| Crystal | Case | Functional | Remark | Ionisation energy [eV] |
|---|---|---|---|---|
| PtPdSe2S2 | sheet | SCAN | - | 5.53 |
| BiSbSeTe2 | sheet | r²SCAN+D3(BJ) | doubtful | 5.14 |
| gallium monoselenide (GaSe) | sheet, +2% biaxial strain in its plane | HSE06 hybrid DFT | - | 6.28 |
| Bi2Br3I3 | sheet, +4.8% uniaxial strain in its plane, at right angles to a shortest lattice vector, other dimensions held | r2SCAN meta-GGA | doubtful | 7.11 |
| GaAsSe2Te | sheet | RPBE | doubtful | 5.05 |
| SnP2S6 | sheet, +1% biaxial strain in its plane | DFT (PBE) | - | 6.40 |
| GeSSe | sheet | DFT (PBE) | doubtful | 6.02 |
| SnGeS2Se2 | sheet | r2SCAN meta-GGA | doubtful | 6.05 |
| CaH4CdO4 | sheet | DFT (PBE) | - | 4.59 |
| Sb2STe2 | sheet | DFT (PBE) | doubtful | 5.82 |
| GaIn5Te4Se2 | sheet, +3% biaxial strain in its plane | HSE06 hybrid DFT | - | 5.86 |
| indium(II) sulfide (InS) | sheet | DFT (PBEsol) | - | 6.41 |
| GaInS2 | sheet, on the lattice of InGaSe2 | HSEsol | doubtful | 6.78 |
| InSbTe3 | sheet, +3.2% biaxial strain in its plane | PBE+D3(BJ) | doubtful | 5.40 |
| Sc2Sb2Se3Te3 | sheet | DFT (PBEsol) | doubtful | 5.37 |
| MoW2S5Se | sheet | DFT (PBE) | doubtful | 5.79 |